DFT results

When intermetallic Au5Zn2Ga2 [C2/m, #12] is calculated with DFT (r2SCAN), the closest Au–Zn contact distance is 2.57 Å and the closest Au–Ga contact distance is 2.58 Å.
When V3NiAu [I4mm] is calculated with DFT (r2SCAN), the closest V–Ni contact distance is 2.47 Å, the distance between nearest vanadium atoms is 2.56 Å and the closest Ni–Au contact distance is 2.69 Å.
When Gd4BCl5 [C2/m] is calculated with r²SCAN+rVV10, the highest spin moment in any atom-centred sphere is 7.08 Bohr magnetons.
When LaYSe2 (lanthanum yttrium selenide) [R-3m, #166] is calculated with r²SCAN+rVV10, the bare Drude plasma energy is 5.45 eV, the smallest eigenvalue of the unscreened plasma frequency tensor is 5.34 eV, the lowest plasmon excitation energy is 11.66 eV, the plasmonic figure of merit −ε′/ε″ at 633 nm is 0.90, the solar absorptivity of the opaque material is 37 % and the T_vis of a 10 nm film is 70 %.
We ran r²SCAN+rVV10 on Y5Se5S2 [C2/m] and found that its volume per atom is 25 A^3/atom.
We ran DFT (r2SCAN) on LaNi2RuB (lanthanum nickel ruthenium boride) [P4/mmm, #123] and found that its formation energy per atom is -0.3 eV atom⁻¹.
When Li2FeTiO4 (lithium iron titanium oxide) [Cc, #9] is calculated with DFT (r2SCAN), the TN is 382 K, the mean-field ordering temperature is 528 K, the paramagnetic Curie–Weiss temperature is -486 K, the total magnon bandwidth W_mag is 73 meV and the maximum spin wave speed c_max is 27 km s⁻¹.
When intermetallic Y4Ga3Sn [Pmm2, #25] is calculated with DFT (r2SCAN), the stiffness coefficient c11 is 133 GPa, the stiffness coefficient c12 is 50.6 GPa, the stiffness coefficient c13 is 32.9 GPa, the stiffness coefficient c22 is 117 GPa, the stiffness coefficient c23 is 41.4 GPa and the stiffness coefficient c33 is 149 GPa.
We ran r²SCAN+U+rVV10 on Rb3Cu2NiBr8 (rubidium copper nickel bromide) [P21/m, #11] and found that its magnetic moment is 0.1 Bohr magnetons per atom.
When Bi3AsS6 [Cmc21] is calculated with r²SCAN+rVV10, the m*_DOS (electrons) is 2.5 m₀, the conduction-band effective DOS at 300 K is 1e+20 cm^-3, the ΔE to next CB is 0.00 eV, the hole eff. mass is 1.4 m₀, the hole DOS effective mass is 5.1 m₀ and the Nv at 300 K is 2.8e+20 cm^-3.
When Lu4Hf3O12 (lutetium hafnium oxide) [P-1, #2] is calculated with DFT (r2SCAN), the closest Hf–O contact distance is 2.05 Å and the closest Lu–O contact distance is 2.14 Å.
When RbSb2F7 [P21/c, #14] is calculated with r²SCAN+rVV10 shifted to the HSE06 gap, the n(589 nm) for E ⊥ bc is 1.62, the n (E ∥ c, λ = 589 nm) is 1.65 and the refractive index for 589 nm light polarised parallel to the b-axis is 1.67.
We ran DFT (r2SCAN) on intermetallic Ta2V3Rh [P63/mmc, #194] and found that its real part of the dielectric function at 633 nm is 1.9 and its imaginary part of the dielectric constant at a wavelength of 633 nm is 33.
When intermetallic ScTiCo2 [Fm-3m, #225] is calculated with DFT (r2SCAN), the magnetic moment is 0.3 Bohr magnetons per atom.
We ran r²SCAN+rVV10 shifted to the HSE06 gap on C10H13ClN4O5S2 [P-1] and found that its n (λ = 589 nm, E at 29° to a) is 1.59, its refractive index n for 589 nm light polarised almost normal to the a–b plane is 1.85 and its n(589 nm) at 45° from the b axis is 1.95.
We ran DFT (r2SCAN) on YPd6P4 [P-6m2] and found that its average volume of yttrium atoms by Bader partitioning is 14.5 Å3, its average volume of palladium atoms by Bader partitioning is 15.7 Å3 and its average volume of phosphorus atoms by Bader partitioning is 15.4 Å3.
We ran DFT (r2SCAN) on Cu2CeLaO2Te2 [P4mm, #99] and found that its Ce-projected spin moment magnitude from a calculation with spin-orbit coupling is 0.89 Bohr magnetons.
When C18H16ClN2OP [P-1, #2] is calculated with r²SCAN+rVV10 shifted to the HSE06 gap, the photon energy at which the direct absorption coefficient reaches 1 μm⁻¹ is 3.72 eV, the calculated blueshift of the absorption onset from the bandgap is 0.01 eV, the photon energy at which the direct absorption coefficient reaches 10 μm⁻¹ is 4.10 eV, the optical absorption coefficient for vertical transitions at a wavelength of 589 nm is 0.00 per μm and the limiting efficiency of a 0.5-micrometre-thick solar cell based on the direct absorption spectrum is 0.5 %.
We ran DFT (r2SCAN) on NaRu(CO3)2 [R-3] and found that its magnetic moment is 0.0 Bohr magnetons per atom.
We ran r²SCAN+rVV10 on C18H12Br2O2 [P21] and found that its closest C–H contact distance is 1.08 Å, its closest C–O contact distance is 1.36 Å, its distance between nearest carbon atoms is 1.37 Å and its closest C–Br contact distance is 1.89 Å.
When the 193Ir Mössbauer spectrum of intermetallic YIrAl5 [P4/mmm, #123] is calculated with DFT (r2SCAN), the δ(Ir) relative to metallic Ir is 0.67 mm/s.
We ran DFT (r2SCAN) on Li2BH6N [R-3, #148] and found that its m*_DOS (electrons) is 0.80 m₀, its conduction-band effective DOS at 300 K is 1.8e+19 cm^-3, its ΔE to next CB is 1.13 eV, its hole eff. mass is 27 m₀, its hole DOS effective mass is 23 m₀ and its Nv at 300 K is 2.8e+21 cm^-3.
When V2Ni3Ga [Cmmm] is calculated with DFT (r2SCAN), the colour parameter L* is 79, the a* (CIELAB colour) is -1, the b* coordinate in CIELAB colour space is 0.00 and the C* is 1.
When C4H5BrN2S [Pca21, #29] is calculated with r²SCAN+rVV10, the sulfur electric field gradient (Vzz) is -19.6 ×10²¹ V/m², the sulfur electric field gradient (EFG) asymmetry parameter is 0.99, the S NQCC (absolute value) is 32.9 MHz, the highest nuclear quadrupole resonance frequency of sulfur is 18.9 MHz, the bromine electric field gradient (Vzz) is -6.24 ×10²¹ V/m² and the bromine electric field gradient (EFG) asymmetry parameter is 0.72.
When Ca3Y2Pt4 [P21/c] is calculated with DFT (r2SCAN), the ħω_p is 2.14 eV, the rms band velocity at the Fermi level is 3.07 ×10⁵ m/s, the ρ0λ product is 35.8 ×10⁻¹⁶ Ω m², the minimum plasma energy ħω_p is 2.00 eV, the largest intraband plasma frequency is 2.39 eV and the figure of merit ρλ along the optimal transport axis is 30.8 ×10⁻¹⁶ Ω m².
We ran DFT (r2SCAN) on NiCoCr4S8 [F-43m] and found that its magnetic moment is 0.5 Bohr magnetons per atom.
When ErZn3P3 [P63/mmc] is calculated with DFT (r2SCAN) (remark: 4f levels left out), the calculated Eg^dir is 1.55 eV.
When Ba2LaAuO6 (barium lanthanum gold oxide) [Fm-3m, #225] is calculated with DFT (r2SCAN), the formation energy per atom is -2.3 eV atom⁻¹.
We ran r²SCAN+U shifted to the HSE06 gap on Ni2CoP2O8 [P21, #4] and found that its refractive index extrapolated to infinite wavelength is 1.76, its high-frequency dielectric constant is 3.09, its real refractive index (589 nm) is 1.78, its zero-frequency electronic birefringence Δn(0) is 0.061, its birefringence Δn at 589 nm is 0.065 and its Abbe number is 50.
When C17H17BrN2 [P-1, #2] is calculated with r²SCAN + spin-orbit coupling, the spin-orbit-induced spin splitting in the valence band is 0.00 meV, the valence-band spin-splitting strength αv is 0.00 eV Å, the conduction-band spin splitting is 0.00 meV and the conduction-band spin-splitting coefficient α is 0.00 eV Å.
When BiSn4S5 (bismuth tin sulfide) [I4, #79] is calculated with r²SCAN+rVV10 (remark: elastically unstable), the stiffness coefficient c16 is -23.3 GPa.
We ran r²SCAN+U on Cs2NpF8 (cesium neptunium fluoride) [I4/mmm, #139] and found that its width of the fully spin-polarized energy window below the VBM is 0.87 eV and its energy separation between the spin-up and spin-down conduction band minima is 0.84 eV.